An O atom (bonded to 3 Al at 1.78 to 1.82 Å; 2.9 Å from the defect's centre; 1.5 Å into the amorphous Al2O3 from the interface) at an O vacancy with added N (charge 0; spin moment 1 μB; 0.6 Å into the amorphous InGaZnO4 from the interface) in a stack of amorphous Al2O3 on amorphous InGaZnO4 was studied in HSE06 ΔSCF (remark: atoms' shifts narrowly missed their lab check; one small model of the interface; the mean of any spin-split line), where its O 1s core-level shift (CLS) referenced to the same atom in the defect-free cell equals -0.09 eV.
the reaction SiCl2N(CH3)2* → SiClN(CH3)2* + Cl* on Si-terminated ZrSi2(021) (axes c < a < b) was studied in r2SCAN+rVV10//rev-vdW-DF2 (remark: the same calculation in rev-vdW-DF2 missed its lab check; the barrier may be too low, as DFT didn't follow the whole path), where its barrier height from the adsorbed reactant to the transition state equals 0.42 eV.
Within r2SCAN + SOC, AuCu3-type YIn3 (space group Pm-3m) (r2SCAN structure) is found to have a ρ₀ × λ, isotropic constant electron mean free path of 11.4 ×10⁻¹⁶ Ω m².
Within r2SCAN+rVV10, a single Cu adatom on Co(0001) with 0.25 ML Pb substituted into the top layer (remark: this method missed its lab check on metal adatoms; the added element's arrangement is assumed) is found to have an adsorption energy referenced to the isolated gas-phase atom (negative if bound) of -3.135 eV.
the gas-phase dissociative ionization e⁻ + MoOCl2 → MoCl2 + O⁺ + 2 e⁻ was studied in CCSD(T)//ωB97X-D3(BJ) (remark: not checked against measurements; some of this molecule's thresholds have a large triples correction), where its thermodynamic threshold (T = 0 K) equals 20.30 eV.
Nitrogen at an interstitial site complexed with a substitutional bismuth impurity in diamond cubic silicon (charge +1, Cs symmetry, atom: the defect's N, with 3 Si as neighbours) was studied in r2SCAN meta-GGA, where its Einstein frequency along the stiffest axis (all other atoms fixed) equals 846 cm⁻¹, its middle principal Einstein frequency of the atom with the rest of the lattice held fixed equals 665 cm⁻¹ and its lowest vibrational wavenumber from the single-atom partial Hessian (all other atoms frozen) equals 252 cm⁻¹.
NaCl-type Ga0.75Sc0.25N with La substituting 2.08% of the cations (fully relaxed, single Ga35Sc12LaN48 SQS) was studied in r2SCAN+rVV10 (remark: not checked against measurements), where its cell parameter a equals 4.322 Å.
Within RPBE on r2SCAN geometries, Ir on Au's site at the top of the slip by 1/6[11-2] on (111) in Au (space group Fm-3m) (remark: not checked against measurements) is found to have a ΔE_seg (site adjacent to the fault plane, nearest position, negative = segregation favored) of 0.103 eV and a ΔE_seg (most favorable site near the fault, negative = segregation favored) of 0.007 eV.